transition-state theory on RPBE with r2SCAN+rVV10's prefactor gives an isolated Na adatom on W(100) (remark: the same calculation in r2SCAN+rVV10 missed its lab check on barriers) a k_hop per path along the easiest direction (T = 25 °C) of 9.2e+09 s⁻¹, a k_hop per path along the easiest direction (T = 100 °C) of 2.7e+10 s⁻¹ and a k_hop per path along the easiest direction (T = 250 °C) of 8.9e+10 s⁻¹.